According to r2SCAN+U+rVV10, MgMn5Cl12 (space group #12) has a Weiss temperature of 5.5 K.
According to r2SCAN, Hf2Ti4N3S3 (space group #15) has a shortest Ti–N distance of 2.13 Å, a shortest Hf–N distance of 2.17 Å and a shortest Ti–S distance of 2.54 Å.
At the r2SCAN level, TiNbVSn (space group #216) shows an absolute value of the spin moment μS at the Ti site (SOC included) of 1.24 μB, an absolute value of the spin moment μS at the Nb site (SOC included) of 0.48 μB and an absolute value of the spin moment μS at the V site (SOC included) of 1.98 μB.
According to r2SCAN+rVV10, Li3VSe4 (space group #215) has an energy separation between the two highest valence bands of 0.05 eV.
According to r2SCAN, Th2CoB10 (space group #55) has a Th 6d PDOS at EF (states/eV/Th atom) of 0.22, a Th 5f PDOS at EF (states/eV/Th atom) of 0.24, a Co 3d PDOS at EF (states/eV/Co atom) of 0.55 and a B 2p PDOS at EF (states/eV/B atom) of 0.079.
According to r2SCAN+U, Rb2Ca2NpO6 (space group #12) has a Rb 4p PDOS per atom integrated over occupied states of 6.0, a Rb 4p-band center vs. VBM (occupied states) of -9.87 eV, a Np 6d PDOS per atom integrated over occupied states of 1.7, a Np 6d-band center vs. VBM (occupied states) of -2.71 eV, a Np 5f PDOS per atom integrated over occupied states of 3.5 and a Np 5f-band center vs. VBM (occupied states) of -1.07 eV.
At the r2SCAN level, CePd2Ga2 (space group #129) shows an avg. Bader vol. (Ce) of 21.4 Å3, an avg. Bader vol. (Pd) of 21.6 Å3 and an avg. Bader vol. (Ga) of 15.9 Å3.
According to r2SCAN, Sc4Co2CuZn (space group #166) has a computed band gap of 0.00 eV.